Computed values

r²SCAN gives a Zn atom (bonded to 5 O at 1.92 to 2.24 Å) in amorphous InGaZnO4 generated with a cooling rate of 270 K/ps (quenched structure 3, no defects) (remark: such values missed their lab check; a learned potential made the glass) a C_Q(⁶⁷Zn) of -25.9 MHz and an asymmetry parameter η of the electric field gradient tensor of 0.37.